Computed values

When Sr3CaS3O (space group Amm2) is calculated with HSE (remark: doubtful: it includes the strain energy of another functional's geometry), the energy relative to the composition-weighted average of Sr3CaO4 and Sr3CaS4 in their Cmmm forms is 115.4 meV/atom.

We ran r²SCAN on Sr3CaSO3 (space group Amm2) (remark: doubtful: the cell and its end members may not have kept one structure) and found that its energy relative to the composition-weighted average of Sr3CaO4 and Sr3CaS4 in their Cmmm forms is 125.2 meV/atom.